Formula  System  Functional  Remark  Result
rock-salt MgO  pair made of a H interstitial defect and a Li dopant on a Mg site (H$_\text{i}$–Li$_\text{Mg}$), charge 0, Cs symmetry, atom: the defect's H, with 1 O, 1 Li and 1 Mg as neighbours  DFT (r2SCAN)  -  distance H···O (to the nearest acceptor that the O-H faces) 2.02 Å; distance O···O (to the nearest acceptor that the O-H faces) 2.93 Å; angle O-H···O (to the nearest acceptor that the O-H faces) 154 degrees
Mo:MgZnO$_{2}$ (Pmc2₁) at [Mo] = 6.6×10²⁰ cm⁻³, i.e. 3.12% of the Mg sites  ordered alloy, periodic array of neutral dopants, at the undoped r2SCAN lattice, site symmetry 1, no spin-orbit coupling  TASK on r2SCAN geometries  not checked against measurements; another form is close in energy, and other methods may prefer it; dopant states pin the Fermi level, so the carrier count is an estimate  dopant scattering potential for electrons (rms matrix element times cell volume, between states 0.56 Å⁻¹ apart and 0.78 eV from the band edge) 60 eV Å³
aqueous reaction HF + H10F2N4Si4 (SMILES F[Si]1(F)N[SiH2]N[SiH2]N[SiH2]N1) → SiF3(NHSiH2NHSiH2NHSiH2NH2)  undissociated molecules at 1 mol/L in pure water, no explicit solvent  r2SCAN-D4/SMD//B3LYP-D4  checked against only a few measurements; the continuum hydrates HF too weakly  Gibbs energy of reaction at 25 °C -39.2 kJ/mol
P* on Al/Ni-terminated NiAl(110)  1.4 P atoms/nm², most stable site  rev-vdW-DF2  this method missed its lab check on pure metals  adsorption energy (P taken from gaseous PH3 minus 3/2 H2, negative if exothermic) -1.04 eV